{"formula": "shorted capacitor of wurtzite Al0.67Sc0.33N (0001) on Pt(111) and under Ti(0001)", "case": "8 cation planes thick, ordered alloy with zigzag chains of the rarer cation, fcc Pt and hcp Ti strained to fit the film, single domain, at the bottom electrode", "xc": "TASK on r2SCAN+rVV10 geometries", "remark": "the same calculation in r2SCAN+rVV10 missed its lab check; an electrode reconstructed; an interface reacted; includes any change in the interface's bonding", "switching-induced shift of the electron injection barrier (P away from minus toward the electrode) [eV]": -0.80}